Compound & Case & Method & Remark & Result \\
\hline
Si(100)-(2×1), with one H on each dimer atom & band of the bend of SiH bonded to three Si (4 modes per cell) at the reacting site before the step Si-H* + HfCp(NMe2)3 → Si-Hf(C5H5)(NMe2)2* + HNMe2, 1.2 nm² cell & GGA-PBEsol & not checked against measurements; rough, from few k-points & sum of the two in-plane components of the infrared intensity per cell 1200 km/mol \\
α-cristobalite SiO2(101) surface with 4.9 single silanol groups per nm² & band of the O-H stretch of OH bonded to Hf (one mode per cell) at the reacting site after the step Hf-O-H* + HfCl4 → Hf-O-HfCl3* + HCl (earlier: HfCl4 binds at O-H and loses Cl as HCl, then H2O replaces the grafted group's Cl with OH, releasing HCl (three times)), cell area 1.6 nm² & GGA-PBEsol & not checked against measurements; the product may have lower forms & IR intensity per cell with the field normal to the surface 36 km/mol \\